First-principles data

F on N's site next to P on N's site in wurtzite GaN (P63mc) (charge +1, spin 1/2, about C1 symmetry, nucleus: Ga with 2 N at 1.92 Å and 1 P at 2.23 Å, with the most spin) was studied in PBEsol on HSE06 geometries (remark: this charge is never the stable one), where its quadrupole coupling eQVzz/h of ⁶⁹Ga equals 40.1 MHz and its net spin on the atom (in its Voronoi cell) equals 0.280 electrons.